{"compound": "subsurface P interstitial at the Rh(211) stepped surface", "system": "1.4 P atoms/nm², most stable site 2.15 to 4.3 Å deep", "method": "BEEF-vdW on rescaled rev-vdW-DF2 geometries", "remark": "the same calculation in rev-vdW-DF2 missed its lab check on pure metals; a host atom moved far off its site; metastable, as a structure with a displaced host atom lies lower", "P absorption energy E_abs referenced to gas-phase PH₃ − 3/2 H₂ (negative values are exothermic) [eV]": 0.35, "E_rel with respect to P_ads [eV]": 3.00}